## RbK2TbCl6 in R3
HSE results
remark: 4f levels left out
theoretical bandgap energy: 6.62 eV

## SrSnN2 in R-3m
HSE results
theoretical bandgap energy: 2.16 eV